Computed values

compound  symmetry  method  density of states within about 0.2 eV of the Fermi energy [states/eV per atom]
HgPb₂STe₂  I4/mmm  BLYP  0.091